KMgAsCl6 (P312), on the lattice of KMgSbCl6 by hybrid DFT (HSE06) -> calculated bandgap energy 4.42 eV
C4Si3Ta (R3m) by DFT (PBEsol) -> calculated bandgap energy 0.00 eV